Calculated properties

According to PET-OMat-S (machine-learned potential), Fe4PtNi3 (R3m) has a V/N of 12 Å^3/atom.

At the LDA level, Au4AgCu2Sn5 (P3m1) shows a density of states N(E) averaged over approximately EF ± 0.4 eV of 0.383 states/eV per atom.

At the PBEsol+DMFT level, a thin (010)-oriented layer of IrRhAl4 (about 7 Å thick (on the ordered crystal's own axes), with Pt for the outermost Al) shows a largest persistent d-electron local moment in the paramagnet of 0.131 μB, a largest instantaneous d-shell magnetic moment of 1.154 μB and a quasiparticle mass enhancement factor m*/mb of 1.056.

At the r²SCAN level, W6Ag(110) (C2/m, monoclinic) (8.1 Å film) shows a mean nearest-neighbour distance of 2.553 Å, a z_max − z_min of the slab's atomic positions of 7.104 Å and a minimum nearest-neighbour distance of 2.460 Å.